Task: estimate the r²SCAN result for Ca2CuZn2P3 [P63/mmc].
Answer: formation energy -0.9 eV atom⁻¹

When NaCrO2 (R-3m) is measured, the formation enthalpy is -876.5 kJ/mol (hexagonal, 298 K).
Task: estimate the r²SCAN+U+rVV10 result for O3-NaCrO2 [R-3m].
Answer: formation energy -2.3 eV atom⁻¹